r²SCAN run on MgSrO2 (No. 62), (100) facet finished: surface energy = 1.2 J/m2